Formula & Space group & System & Theory & Remark & Surface energy per unit area [J/m2] \\
\hline
Zr$_{2}$Ga & I4/mcm, tetragonal & (100) face, 13.2-Å-thick slab & r²SCAN & doubtful: it includes the strain energy of another functional's geometry & 2.21 \\